Calculated properties

Compound  Symmetry  Functional  Result
KNaSO4  P-3m1  r2SCAN meta-GGA  hole mass (in the ab plane) 6.4 m_e; hole mass (along c) 6.5 m_e
C6H8N10S2Zn  P-1  r2SCAN+rVV10  hole mass (at 11° from [1−11]) 5.6 m_e; hole mass (at 19° from a) 26 m_e
Pd2 Te3  Cmcm  r2SCAN+rVV10  hole mass (along c) 0.50 m_e; hole mass (along b) 0.97 m_e; hole mass (along a) 2.0 m_e
Cu2 K2 Se4 U1  C2/m  r2SCAN+rVV10  hole mass (along b) 0.53 m_e; hole mass (along c) 49 m_e
Co2 Mn5 O21 Sr9  C2/c  r2SCAN+U  hole mass (at 19° from c) 22 m_e; hole mass (at 19° from the normal to the bc plane) 41 m_e
YbNiO3  P21/c  r2SCAN+U  hole mass (at 16° from the normal to the ab plane) 0.65 m_e; hole mass (along b) 1.2 m_e; hole mass (at 16° from a) 1.7 m_e
Cs3Rb3Bi2  P3m1  r2SCAN+rVV10  hole mass (in the ab plane) 1.7 m_e; hole mass (along c) 2.6 m_e
Sr2BiCmO6  P21/c  r2SCAN meta-GGA  hole mass (at 9° from the normal to the ab plane) 1.6 m_e; hole mass (along b) 2.8 m_e; hole mass (at 9° from a) 3.0 m_e
Co2 O24 P6 Ti3 W1  R3  r2SCAN+U  hole mass (in the ab plane) 49 m_e; hole mass (along c) 14 m_e
Cs2 S14 Sn1  P2_1/c  r2SCAN+rVV10  hole mass (at 6° from c) 4.1 m_e; hole mass (along b) 16 m_e; hole mass (at 6° from the normal to the bc plane) 39 m_e
Cs3 K1 O8 Os2  P-3m1  r2SCAN meta-GGA  hole mass (in the ab plane) 18 m_e; hole mass (along c) 32 m_e
Ag2 S4 Te1 Tl2  C2/m  r2SCAN meta-GGA  hole mass (along b) 0.75 m_e; hole mass (at 10° from a) 1.5 m_e; hole mass (at 10° from the normal to the ab plane) 2.0 m_e
Rb2MgCdCl6  R-3m  r2SCAN+rVV10  hole mass (in the ab plane) 2.1 m_e; hole mass (along c) 19 m_e
Cu1 Ga1 Ge1 Te4  I-4  r2SCAN+rVV10  hole mass (in the ab plane) 0.35 m_e; hole mass (along c) 0.48 m_e
Al2 In1 Sb3  Cc  r2SCAN+rVV10  hole mass (at 17° from the normal to the bc plane) 0.36 m_e; hole mass (at 17° from c) 0.38 m_e; hole mass (along b) 0.42 m_e
TlPb2LaS4  P2/m  r2SCAN+rVV10  hole mass (along b) 0.19 m_e; hole mass (at 7° from [101]) 0.27 m_e; hole mass (at 7° from [10−1]) 0.37 m_e
LiAgSb2Se4  P2/m  r2SCAN meta-GGA  hole mass (at 2° from [10−1]) 0.12 m_e; hole mass (at 2° from [101]) 0.69 m_e; hole mass (along b) 1.3 m_e
Br4 Mn1 V1  P2/m  r2SCAN+U+rVV10  hole mass (at 15° from the normal to the bc plane) 5.1 m_e; hole mass (at 15° from c) 6.9 m_e; hole mass (along b) 15 m_e
CaMn(BO3)2  R-3  r2SCAN+U  hole mass (in the ab plane) 3.1 m_e; hole mass (along c) 42 m_e
LiAgMnI4  I-4  r2SCAN+U+rVV10  hole mass (in the ab plane) 1.3 m_e; hole mass (along c) 1.3 m_e
La2AuInTe5  Cmc21  r2SCAN+rVV10  hole mass (along b) 0.41 m_e; hole mass (along a) 1.2 m_e; hole mass (along c) 2.5 m_e
CsPm(SO4)2  P-3  r2SCAN meta-GGA  hole mass (in the ab plane) 7.2 m_e; hole mass (along c) 13 m_e
CsYZnTe2Se  Cmcm  r2SCAN+rVV10  hole mass (along a) 0.19 m_e; hole mass (along b) 2.2 m_e; hole mass (along c) 5.0 m_e
Ba1 O4 Pu1  Pbcm  r2SCAN meta-GGA  hole mass (along c) 5.7 m_e; hole mass (along b) 11 m_e